Computed values

| compound | symmetry | case | functional | remark | E_surf [J m⁻²] |
|---|---|---|---|---|---|
| SrCuGaN(100) surface | P4/nmm | 15.0 Å film | DFT-LDA | doubtful: it includes the strain energy of another functional's geometry | 1.08 |
| Ba2RuO2Se2(010) surface | C2/m | 8.0 Å film | HSE06 hybrid DFT | doubtful: it includes the strain energy of another functional's geometry | 0.62 |